1. interstitial C near the interface of SiO₂ on the polar faces of 4H-SiC, interface 2 between 4H-SiC (C face, (0001̄)) and amorphous SiO₂, 4.5 Å into the SiO₂, bonded to 1 O + 1 Si at charge +2, to 1 O + 2 Si at charge -2: r2SCAN (remark: one site in one model; includes a wider rearrangement of the stack; its rebonding leaves an atom further out short of a bond; involves a charge that breaks a bond of the interface's own; not converged with the cell's size; the same calculation in HSE06 missed its lab check) U_eff (q = 0) 2.24 eV, U_eff (q = -1) 0.88 eV